Simulation summary

We ran TM on Hf8Ni4As3P (Cm) and found that its density of states within about 0.4 eV of the Fermi energy is 0.638 states/eV per atom.